{"compound": "In2PSb", "space_group": "P3m1", "system": "on the lattice of In2AsSb", "method": "PBEsol+D3(BJ)", "remark": "doubtful", "density of states within about 0.2 eV of the Fermi energy [states/eV per atom]": 0.064}
{"compound": "rhombohedral Ni3S2", "method": "TPSS", "density of states within about 0.2 eV of the Fermi energy [states/eV per atom]": 0.413}
{"compound": "Pb2Pd", "space_group": "I4/mcm", "system": "+1.5% biaxial strain in the (001) plane", "method": "LDA", "density of states within about 0.2 eV of the Fermi energy [states/eV per atom]": 0.517}
{"compound": "Ni3Al4", "space_group": "C2/m", "method": "revPBE", "density of states within about 0.2 eV of the Fermi energy [states/eV per atom]": 0.498}
{"compound": "Co3GeMoSi3", "space_group": "R3", "system": "at 6 GPa", "method": "PBEsol", "density of states within about 0.2 eV of the Fermi energy [states/eV per atom]": 0.725}
{"compound": "Co2Ga5Ru3", "space_group": "R-3m", "system": "+3% biaxial strain in the (0001) plane", "method": "PBEsol", "remark": "doubtful", "density of states within about 0.2 eV of the Fermi energy [states/eV per atom]": 0.658}
{"compound": "BiLaO6Ti2", "space_group": "P4/mmm", "system": "at 4 GPa", "method": "PBEsol", "density of states within about 0.2 eV of the Fermi energy [states/eV per atom]": 0.584}
{"compound": "Al5Co4Ni", "space_group": "P4/m", "system": "-3.6% biaxial strain in the (001) plane", "method": "TPSS", "density of states within about 0.2 eV of the Fermi energy [states/eV per atom]": 0.445, "spin polarisation near the Fermi level [%]": 17.79, "largest local spin magnetic moment μ_spin [Bohr magnetons]": 0.320}
{"compound": "ZrTa2TiSi4", "space_group": "Pmmm", "method": "PBE", "density of states within about 0.2 eV of the Fermi energy [states/eV per atom]": 0.502}
{"compound": "ZrPtSe4", "space_group": "P-3m1", "method": "vdW-DF-cx", "density of states within about 0.2 eV of the Fermi energy [states/eV per atom]": 0.177}
{"compound": "Ba3LaPb2", "space_group": "Immm", "method": "RPBE", "density of states within about 0.2 eV of the Fermi energy [states/eV per atom]": 0.978}
{"compound": "PtSeTe", "space_group": "P3m1", "system": "-3.6% biaxial strain in the (10-10) plane", "method": "r2SCAN", "density of states within about 0.2 eV of the Fermi energy [states/eV per atom]": 0.304}
{"compound": "RuNi", "space_group": "R-3m", "method": "SCAN", "density of states within about 0.2 eV of the Fermi energy [states/eV per atom]": 1.062, "mean Fermi speed [10⁵ m/s]": 4.424}
{"compound": "AuBi8Pd", "space_group": "C222", "method": "PBE", "density of states within about 0.2 eV of the Fermi energy [states/eV per atom]": 0.557}
{"compound": "CaF2-type CoSi2", "system": "+0.5% biaxial strain in the (001) plane", "method": "PBEsol", "density of states within about 0.2 eV of the Fermi energy [states/eV per atom]": 0.342, "mean Fermi speed [10⁵ m/s]": 7.499, "energy difference ΔE with respect to the unstrained lattice [meV per atom]": 0.440, "⟨σ∥⟩ (tension positive) [GPa]": 1.170}
{"compound": "AgCuTi2", "space_group": "P4mm", "system": "+1.12% shear strain between [001] and [100]", "method": "LDA", "density of states within about 0.2 eV of the Fermi energy [states/eV per atom]": 0.561, "mean Fermi speed [10⁵ m/s]": 3.879, "energy difference ΔE with respect to the unstrained lattice [meV per atom]": 0.570, "shear component of the stress tensor [GPa]": 1.092}
{"compound": "LiO3Os", "space_group": "R-3c", "system": "+3% biaxial strain in the (10-10) plane", "method": "PBE", "density of states within about 0.2 eV of the Fermi energy [states/eV per atom]": 0.592, "energy difference ΔE with respect to the unstrained lattice [meV per atom]": 15.92, "⟨σ∥⟩ (tension positive) [GPa]": 8.073}
{"compound": "WPtTe4", "space_group": "P2/m", "method": "r²SCAN+rVV10", "density of states within about 0.2 eV of the Fermi energy [states/eV per atom]": 0.532}
{"compound": "Sn2SSeTe2", "space_group": "P3m1", "method": "revPBE", "density of states within about 0.2 eV of the Fermi energy [states/eV per atom]": 0.379}
{"compound": "Ir2P3RuSc3", "space_group": "Amm2", "system": "+2% biaxial strain in the (010) plane", "method": "rVV10", "density of states within about 0.2 eV of the Fermi energy [states/eV per atom]": 0.511}
{"compound": "Fe3MnPd4", "space_group": "I4/mmm", "method": "WC", "density of states within about 0.2 eV of the Fermi energy [states/eV per atom]": 0.893, "spin polarisation near the Fermi level [%]": -68.68, "largest local spin magnetic moment μ_spin [Bohr magnetons]": 3.772}
{"compound": "B4C2Sn", "space_group": "R3m", "method": "rev-vdW-DF2", "density of states within about 0.2 eV of the Fermi energy [states/eV per atom]": 0.165}
{"compound": "Fe3PdN", "space_group": "Pm-3m", "method": "PBE", "density of states within about 0.2 eV of the Fermi energy [states/eV per atom]": 0.841, "spin polarisation near the Fermi level [%]": -68.69, "largest local spin magnetic moment μ_spin [Bohr magnetons]": 2.613}
{"compound": "CuPtSc2V2", "space_group": "P4/mmm", "system": "at 4 GPa", "method": "PBEsol", "density of states within about 0.2 eV of the Fermi energy [states/eV per atom]": 0.905}